We ran PBEsol on a Ti substitutional on Sc in scandium aluminate (R3c) (1/8 substitution) and found that its cell spin magnetic moment is 1 μ_B and its largest single-site spin moment (m_max) is 0.828 μ_B.